With DFT-r2SCAN, we obtain for Mn-for-Ru substitution at the coincidence-site-lattice interface of RuAl(110) with O-terminated α-quartz SiO2(0001) (most stable site, one solute atom per 1.26 nm², matched at 10:6 surface cells, rotated by 0°, SiO2 strained by 1.1% and -1%) (remark: an idealized interface, with no sites tried inside the SiO2; the partner has distorted; the host has moments that may be an artifact; the interface was relaxed in a higher electronic state) a r_min(Mn–O) measured from the solute of 2.04 angstrom, a r_min(Mn–Al) measured from the solute of 2.61 angstrom, a r_min(Mn–Ru) measured from the solute of 2.66 angstrom, a Bader charge of solute Mn of 0.86 e, a μ_Hirshfeld(Mn solute) of 4.19 μB and an atomic volume of the Mn solute (Voronoi) of 15.2 Å³.